Computed values

We ran r²SCAN+rVV10 on W2OF8 (C2/m, no. 12) (+3.6% biaxial strain in the (001) plane, other dimensions held) (remark: doubtful: two programs disagree under rVV10) and found that its distance from fluorine to the closest atom in its first coordination shell is 1.833 Å.
When NaIrF6 (R-3, no. 148) (+3% uniaxial strain along [1-100], other dimensions held) is calculated with r2SCAN (remark: doubtful: the cells may be in different spin or electronic states, so their differences needn't come from the stated change), the distance from fluorine to the closest atom in its first coordination shell is 1.880 Å and the longest F–X distance (X = first-shell neighbor) is 1.905 Å.
We ran r2SCAN on PdPtF6 (R-3) (+1% uniaxial strain along [0001], other dimensions held) (remark: doubtful) and found that its distance from fluorine to the closest atom in its first coordination shell is 1.972 Å.
We ran HSE06 on TlSbF4 (C2) and found that its distance from fluorine to the closest atom in its first coordination shell is 1.943 Å and its longest F–X distance (X = first-shell neighbor) is 2.073 Å.
We ran HSE06+D3 on ScSeF (C2/m, no. 12) and found that its distance from fluorine to the closest atom in its first coordination shell is 2.177 Å and its longest F–X distance (X = first-shell neighbor) is 2.189 Å.
When SrMoF6 (C2/m, no. 12) is calculated with PBEsol, the distance from fluorine to the closest atom in its first coordination shell is 1.922 Å and the longest F–X distance (X = first-shell neighbor) is 1.969 Å.
When AgVF6 (C2/m) is calculated with PBEsol, the distance from fluorine to the closest atom in its first coordination shell is 1.790 Å and the longest F–X distance (X = first-shell neighbor) is 1.793 Å.